First-principles data

With r2SCAN, we obtain for ordered In0.5Ga1.5S3 [P1] a hole mass (harmonic mean over directions) of 0.938 m_e and a median energy of the optical transitions of 6.331 eV. With r2SCAN, we obtain for ordered Ba0.25Sr0.75O2 [Fmmm] (remark: doubtful) a hole mass (harmonic mean over directions) of 1.843 m_e. With r2SCAN, we obtain for Sn2PtSe6 [P-31m] a hole mass (harmonic mean over directions) of 0.382 m_e. Calculations on InGaAl6P4As4 [Imm2] with r2SCAN yield a hole mass (harmonic mean over directions) of 0.274 m_e and an energy of mixing from InAl3P2As2 and GaAl3P2As2 in the Amm2 structure of 2.440 meV/atom. With r2SCAN+D3(BJ), we obtain for SnSSe [C2/c] a hole mass (harmonic mean over directions) of 0.788 m_e. Calculations on Mg4Zn3CdTe8 [C2] with r2SCAN yield a hole mass (harmonic mean over directions) of 0.344 m_e and an energy of mixing from MgZnTe2 and MgCdTe2 in the I-42d structure of 3.404 meV/atom. Calculations on Sr3CaSn2O8 [Amm2] with WC (remark: doubtful) yield a hole mass (harmonic mean over directions) of 1.305 m_e. Calculations on Cd2SnSe4 [Fmm2] with r2SCAN yield a hole mass (harmonic mean over directions) of 0.395 m_e. With PBEsol, we obtain for Li4Ga4S4Te3Se [P1] a hole mass (harmonic mean over directions) of 0.510 m_e and an energy of mixing from LiGaSTe and LiGaSSe in the Cc structure of 4.150 meV/atom. Calculations on LaSeO3F [P21/m] with r2SCAN+D3(BJ)-ATM yield a hole mass (harmonic mean over directions) of 1.901 m_e. With r2SCAN, we obtain for Cs8Ag3AuBi4 [C2/m] (remark: doubtful) a hole mass (harmonic mean over directions) of 1.701 m_e. With AM05, we obtain for Sn2SiSe2S2 [Cm] (remark: doubtful: the cells may differ in a second way, such as a distortion that only some of them made, so their differences needn't come from the stated change) a hole mass (harmonic mean over directions) of 0.525 m_e. Calculations on ordered AlAs0.4Sb0.6 [Cm] with r2SCAN yield a hole mass (harmonic mean over directions) of 0.234 m_e. Calculations on AuSbTe [C2/c] with vdW-DF2 yield a hole mass (harmonic mean over directions) of 0.212 m_e. Calculations on InGa2Al3SbP5 [R3] with r2SCAN yield a hole mass (harmonic mean over directions) of 0.424 m_e and an energy of mixing from InGa2Al3Sb6 and InGa2Al3P6 in the R3 structure of 35.87 meV/atom. With rVV10, we obtain for CaPb2Br6 [C2/m] a hole mass (harmonic mean over directions) of 1.786 m_e, a shear modulus (Hill average) of 8.28 GPa, a Young's modulus (Hill average) of 21.95 GPa and a Poisson's ratio (Hill average) of 0.325.